Simulation summary

ordered Y2Hf0.5Zr0.5P3 [Cmmm, No. 65]
functional: optB86b-vdW
density of electronic states g(E) within roughly 0.4 eV on either side of the Fermi level: 0.272 states/eV per atom